Computed values

According to anisotropic Eliashberg theory in PBEsol, CCa2 (C2/m, #12) has an anisotropic Eliashberg Tc of 0.0 K.